Calculations on Ba2 F2 S3 Sn1 (space group Pnma) with r²SCAN yield a mean force-constant self-term for Ba of 90 N/m, a mean force-constant self-term for Sn of 235 N/m, a mean force-constant self-term for S of 110 N/m and a mean force-constant self-term for F of 55 N/m.
With r²SCAN, we obtain for Cd2OS (space group I-42d) a mean force-constant self-term for Cd of 116 N/m, a mean force-constant self-term for O of 149 N/m and a mean force-constant self-term for S of 125 N/m.
Calculations on Zn2Si2AsP3 (space group C2) with r²SCAN yield a mean force-constant self-term for Zn of 116 N/m, a mean force-constant self-term for Si of 238 N/m, a mean force-constant self-term for As of 198 N/m and a mean force-constant self-term for P of 207 N/m.
Calculations on In3 Se1 Te2 (space group I4/mmm) with r²SCAN+rVV10 yield a mean force-constant self-term for In of 51 N/m, a mean force-constant self-term for Te of 66 N/m and a mean force-constant self-term for Se of 41 N/m.
Calculations on cesium cadmium chloride (Cs3CdCl5) (space group I4/mcm) with r²SCAN+rVV10 yield a mean force-constant self-term for Cs of 29 N/m, a mean force-constant self-term for Cd of 127 N/m and a mean force-constant self-term for Cl of 49 N/m.
With r²SCAN, we obtain for layered perovskite BaLa2In2O7 a mean force-constant self-term for Ba of 84 N/m, a mean force-constant self-term for La of 184 N/m, a mean force-constant self-term for In of 292 N/m and a mean force-constant self-term for O of 137 N/m.
Calculations on Mg4 N12 P6 Se1 (space group I-43m) with r²SCAN yield a mean force-constant self-term for Mg of 154 N/m, a mean force-constant self-term for P of 791 N/m, a mean force-constant self-term for N of 461 N/m and a mean force-constant self-term for Se of 119 N/m.
With r²SCAN, we obtain for TaRu3 (space group I4/mmm) a mean force-constant self-term for Ta of 160 N/m and a mean force-constant self-term for Ru of 167 N/m.
Calculations on BaTiGe2O7 (space group C2) with r²SCAN yield a mean force-constant self-term for Ba of 164 N/m, a mean force-constant self-term for Ti of 324 N/m, a mean force-constant self-term for Ge of 540 N/m and a mean force-constant self-term for O of 239 N/m.
Calculations on Ga2 Ge1 Ni1 O6 (space group C2/c) with r²SCAN+U yield a mean force-constant self-term for Ni of 230 N/m, a mean force-constant self-term for Ga of 361 N/m, a mean force-constant self-term for Ge of 409 N/m and a mean force-constant self-term for O of 268 N/m.
With r²SCAN, we obtain for alpha′-AlH3 a mean force-constant self-term for Al of 233 N/m and a mean force-constant self-term for H of 93 N/m.
With r²SCAN, we obtain for In1 O4 Sb1 (space group Cmmm) a mean force-constant self-term for In of 293 N/m, a mean force-constant self-term for Sb of 538 N/m and a mean force-constant self-term for O of 235 N/m.
Calculations on scandium aluminum oxide (Sc3AlO6) (space group Cmc21) with r²SCAN yield a mean force-constant self-term for Sc of 245 N/m, a mean force-constant self-term for Al of 458 N/m and a mean force-constant self-term for O of 226 N/m.
With r²SCAN, we obtain for α-AlF3 (space group R-3c) a mean force-constant self-term for Al of 394 N/m and a mean force-constant self-term for F of 184 N/m.
With r²SCAN+rVV10, we obtain for 1T-SnSeS a mean force-constant self-term for Sn of 161 N/m, a mean force-constant self-term for Se of 118 N/m and a mean force-constant self-term for S of 111 N/m.
With r²SCAN, we obtain for ErSF (space group P4/nmm) a mean force-constant self-term for Er of 160 N/m, a mean force-constant self-term for S of 143 N/m and a mean force-constant self-term for F of 96 N/m.